{"formula": "molybdenum monocarbide (MoC)", "sg": "P-6m2, hexagonal", "case": "Ni diffusion by exchange with a vacancy, on C's site, paired with a vacancy of C", "xc": "r2SCAN", "Bader charge of Ni (in the lowest state) [e]": -0.49, "magnetic moment of Ni (in the lowest state) [μB]": 0, "relaxation volume (in the lowest state) [Å³]": 7.5, "shortest Ni-Mo distance (in the lowest state) [Å]": 2.29, "shortest Ni-C distance (in the lowest state) [Å]": 2.82}
{"formula": "one additional Ni atom in an amorphous SiO2 network carrying one OH group per six Si atoms", "case": "charge +1, mean over cells", "xc": "r2SCAN", "remark": "the glass is a bond-switching model", "Bader charge of Ni (at the start of migration) [e]": 0.77, "net spin moment (at the start of migration) [μB]": 1, "distance from Ni to its nearest atom (at the start of migration) [Å]": 2.01, "strain energy of the glass (at the start of migration) [eV]": 0.66}